Computed values

Calculations on a neutral Ti antisite on the Ni site (Ti_Ni) in Ti3Ni4Si4 (#12) (33-atom simulation cell, with respect to the elemental phases) with TM (remark: doubtful: it includes the strain energy of another functional's geometry) yield a ΔEf of 2.0 eV.